BeZnTe2 (space group P-4m2)
functional: RPA@r2SCAN
energy of mixing ΔE_mix (reference states: ZnTe and BeTe, both in space group F-43m): 22.03 meV per atom